Simulation summary

When an a-ZrO₂/a-Al₂O₃ stack (the stack's interface 1) is calculated with r2SCAN (remark: one small model of the interface; the same calculation in HSE06 missed its lab check), the valence-band-edge difference, amorphous ZrO₂ minus amorphous Al₂O₃ is -0.04 eV and the electron barrier height from the amorphous ZrO₂ CBM to the amorphous Al₂O₃ CBM is 0.41 eV.